Simulation summary

When CHCC adsorbed on the Ir(211) surface is calculated with rev-vdW-DF2, the smallest bond length between C of the adsorbate and Ir of the surface is 2.02 Å, the largest C-C bond length inside the adsorbate is 1.39 Å and the d(C–H) in the adsorbate is 1.09 Å.